Crystal & Symmetry & System & Theory & Remark & Smallest-magnitude principal value of the ⁷³Ge hyperfine tensor [MHz] & Intermediate-magnitude principal value of the ⁷³Ge hyperfine tensor [MHz] & Germanium-73 hyperfine interaction along the principal axis of strongest coupling [MHz] \\
\hline
sapphire (aluminum(III) oxide) & - & Ge–Zn complex (Ge$_{\mathrm{Al}}$–Zn$_{\mathrm{Al}}$), charge -1, spin 1/2, about C3 symmetry, nucleus: Ge with 6 O at 1.99 to 2.07 Å, part of the defect and with the most spin & HSE06 hybrid DFT & this charge is never the stable one; the isotropic part lacks core polarization & -1571 & -1571 & -1581 \\
A-lanthanum sesquioxide & - & Ge–Ge complex (Ge$_{\mathrm{La}}$–Ge$_{\mathrm{La}}$), charge +1, spin 1/2, about C1 symmetry, nucleus: Ge with 4 O at 1.75 to 1.79 Å, part of the defect, 3.76 Å from the atom with the most spin & HSE06 hybrid DFT & this charge is never the stable one; the isotropic part lacks core polarization & -0.20 & -0.26 & -0.67 \\
diamond-cubic Ge & Fd-3m & Mn on Ge's site, at the measured lattice, charge -1, spin 2, about Cs symmetry, nucleus: Ge with 4 Ge at 2.42 to 2.46 Å, 4.06 Å from the atom with the most spin, mean of 2 alike & HSE06 hybrid DFT & the isotropic part lacks core polarization & -2.58 & -2.68 & -3.25 \\
argutite (germanium(IV) oxide) & - & Sb–vacancy complex (Sb$_{\mathrm{Ge}}$–Vac$_{\mathrm{Ge}}$), charge -2, spin 1/2, about C1 symmetry, nucleus: Ge with 6 O at 1.74 to 1.96 Å, 1.91 Å from the atom with the most spin & HSE06 hybrid DFT & the isotropic part lacks core polarization & 10.5 & 10.6 & 11.3 \\
zinc-blende Si$_{0.5}$Ge$_{0.5}$ & - & Fe-on-Si substitution (Fe$_{\mathrm{Si}}$), an ordered alloy, charge -2, spin 2, about Td symmetry, nucleus: Ge with 4 Si at 2.39 to 2.40 Å, 9.92 Å from the atom with the most spin, mean of 12 alike & HSE06 hybrid DFT & the isotropic part lacks core polarization & 1.02 & 1.20 & 1.21 \\
4H-carborundum & - & Ge-on-Si substitution neighboring a vanadium-on-Si substitution, 4H polytype, charge 0, spin 1/2, on the hexagonal site of Si and the quasi-cubic site of Si, about Cs symmetry, nucleus: Ge with 4 C at 1.95 to 1.97 Å, part of the defect, 3.14 Å from the atom with the most spin & HSE06 hybrid DFT & the isotropic part lacks core polarization & -0.19 & -0.64 & -0.72 \\